DFT (PBEsol) gives Nb6GaBi (Pm-3) a calculated density of 9.741 g/cm3, an average nearest-neighbor distance of 2.623 Å, a cell length a of 5.224 Å and an average distance from the Ga site to its 12 nearest neighbors of 2.901 Å.
r2SCAN meta-GGA predicts that MoAl7 (P2/m) has a calculated density of 3.787 g/cm3, an average nearest-neighbor distance of 2.759 Å, a cell length a of 4.834 Å, a cell length b of 2.806 Å, a cell length c of 9.314 Å and a conventional unit-cell parameter β of 98.77 deg.
r2SCAN meta-GGA gives BaSr2Mg2As4 (C2/m) a calculated density of 4.397 g/cm3, an average nearest-neighbor distance of 2.817 Å, a cell length a of 16.76 Å, a cell length b of 4.415 Å, a cell length c of 7.340 Å and a conventional unit-cell parameter β of 113.2 deg.
r2SCAN meta-GGA predicts that AgAlSiTe3Se (P1) has a calculated density of 5.005 g/cm3, an average nearest-neighbor distance of 2.479 Å, a cell length a of 6.055 Å, a cell length b of 6.141 Å, a cell length c of 6.977 Å and an average distance from Te to its 3 nearest neighbors of 2.656 Å.
r2SCAN meta-GGA predicts that Hf3TiSe8 (C2/m) has a calculated density of 6.883 g/cm3, an average nearest-neighbor distance of 2.584 Å, a cell length a of 11.90 Å, a cell length b of 7.518 Å, a cell length c of 6.555 Å and a conventional unit-cell parameter β of 90.23 deg.
r2SCAN meta-GGA predicts that Zr2AlSi2 (Immm) has a calculated density of 5.137 g/cm3, an average nearest-neighbor distance of 2.579 Å, a cell length a of 3.868 Å, a cell length b of 5.605 Å, a cell length c of 7.921 Å and an average distance from the Zr site to its 15 nearest neighbors of 3.105 Å.
r2SCAN meta-GGA gives NbRu5Al4 (P4/mmm) a calculated density of 8.468 g/cm3, an average nearest-neighbor distance of 2.603 Å, a cell length a of 3.045 Å, a cell length c of 14.94 Å and an average distance from the Nb site to its 14 nearest neighbors of 2.832 Å.
r2SCAN meta-GGA predicts that zincblende BeO (+2% biaxial strain in the (110) plane) has a calculated density of 2.928 g/cm3, an average nearest-neighbor distance of 1.652 Å, a shortest O–X distance (X in the first shell) of 1.652 Å, a maximum distance from O to its first-shell neighbors of 1.677 Å and an εzz (z normal to the (110) plane) of -0.704 %. In experiments on unstrained BeO (wurtzite, P63mc), the density is 3.025 g/cm³ (single crystal).
r2SCAN meta-GGA gives InGa2BP4 (Cm) a calculated density of 4.210 g/cm3, an average nearest-neighbor distance of 2.198 Å, a cell length a of 12.58 Å, a cell length b of 3.760 Å, a cell length c of 6.574 Å and a conventional unit-cell parameter β of 99.37 deg.
r2SCAN meta-GGA gives NbCo2Zn (Fm-3m) a calculated density of 8.999 g/cm3, an average nearest-neighbor distance of 2.548 Å, a cell length a of 5.885 Å and an average distance from the Nb site to its 8 nearest neighbors of 2.548 Å.
r2SCAN meta-GGA predicts that fluorite-type CrO2 (Fm-3m) has a calculated density of 5.468 g/cm3, an average nearest-neighbor distance of 2.023 Å, a cell length a of 4.673 Å and an average distance from the Cr site to its 8 nearest neighbors of 2.023 Å. As measured, CrO2 (P42/mnm) has a density of 4.8 g/cm³ (powder).
r2SCAN meta-GGA predicts that CaCN2 (P63/mmc) has a calculated density of 2.295 g/cm3, an average nearest-neighbor distance of 1.536 Å, a cell length a of 3.682 Å, a cell length c of 9.871 Å and an average distance from the Ca site to its 6 nearest neighbors of 2.461 Å. In the lab, CaCN2 (hexagonal, R-3m) shows a density of 2.29 g/cm³ (298 K).
r2SCAN meta-GGA gives CaInGe (C2/m) a calculated density of 5.139 g/cm3, an average nearest-neighbor distance of 2.888 Å, a cell length a of 11.23 Å, a cell length b of 4.331 Å, a cell length c of 7.345 Å and a conventional unit-cell parameter β of 124.6 deg.
r2SCAN meta-GGA gives KHCl2 (I4/mcm) a calculated density of 1.965 g/cm3, an average nearest-neighbor distance of 1.981 Å, a cell length a of 6.919 Å, a cell length c of 7.838 Å and a d_avg (Cl site to first-shell neighbours) of 1.556 Å.
r2SCAN meta-GGA gives Mg3Zn2S2SeTe2 (Cm) a calculated density of 3.882 g/cm3, an average nearest-neighbor distance of 2.469 Å, a cell length a of 14.04 Å, a cell length b of 4.159 Å, a cell length c of 10.31 Å and a conventional unit-cell parameter β of 121.2 deg.
r2SCAN meta-GGA predicts that CaZr2Co2 (I4/mmm) has a calculated density of 5.715 g/cm3, an average nearest-neighbor distance of 2.615 Å, a cell length a of 4.402 Å, a cell length c of 10.21 Å and an average distance from the Co site to its 5 nearest neighbors of 2.548 Å.